## NaAg2 (111) surface (Fd-3m, cubic)
r²SCAN results
work function φ: 3.07 eV

## NdMgSb2 (010) surface (Pbcm, orthorhombic)
r2SCAN+rVV10 results
work function φ: 4.08 eV

## K2GeH2 (02-1) surface (P-1, triclinic)
r²SCAN results
work function φ: 2.36 eV

## WNiB2 (Pmma), (110) surface, no spin
r²SCAN results
work function φ: 4.95 eV

## D03 TaW3 (331) surface
r²SCAN results
work function φ: 4.41 eV

## HfZrCu (131) surface (Fmmm, orthorhombic)
r²SCAN results
work function φ: 3.96 eV

## ordered MoGe0.5Si0.5 (11-23) surface (P-6m2, hexagonal)
r²SCAN results
work function φ: 4.19 eV

## ordered Ta0.2Nb0.8C (310) surface (I4/m, tetragonal)
r²SCAN results
work function φ: 3.61 eV

## Sn2PSe (10-14) surface (R-3m, rhombohedral)
r²SCAN results
work function φ: 4.48 eV

## RuPtAl2 (103) surface (P4/mmm, tetragonal)
r²SCAN results
work function φ: 4.61 eV

## CoNi8 (411) surface (I4/mmm, tetragonal)
r²SCAN results
work function φ: 4.66 eV

## SrHf3S6 (10-1) surface (C2/m, monoclinic)
r2SCAN+rVV10 results
work function φ: 3.75 eV

## Rb2Zn2P2Cl (118) surface (I4/mmm, tetragonal)
GGA-PBEsol results
work function φ: 3.53 eV

## YBeSi (P63/mmc), (10-14) surface
GGA-PBEsol results
work function φ: 3.83 eV

## NaAu2Tl (P63/mmc), (11-20) surface
r²SCAN results
work function φ: 3.62 eV

## Pt2AgCd (110) surface (I4/mmm, tetragonal)
r²SCAN results
work function φ: 4.67 eV

## ScTi2B4C (P63/mmc), (0001) surface
r²SCAN results
work function φ: 3.28 eV

## TiWC2 (10-17) surface (R-3m, rhombohedral)
r²SCAN results
work function φ: 4.38 eV

## BaPt2Be2 (001) surface (I4/mmm, tetragonal)
r²SCAN results
work function φ: 1.70 eV

## TbPbSn2 (111) surface (P4/mmm, tetragonal)
r2SCAN+rVV10 results
work function φ: 3.94 eV

## Sc3SiS2 (150) surface (Immm, orthorhombic)
r²SCAN results
work function φ: 3.24 eV

## L10 CoPt (P4/mmm), (101) surface
r²SCAN results
work function φ: 5.06 eV

## Ti4NbC3N2 (001) surface (I4/mmm, tetragonal)
r²SCAN results
work function φ: 2.86 eV

## AlReO4 (010) surface (Cmmm, orthorhombic)
r²SCAN results
work function φ: 6.15 eV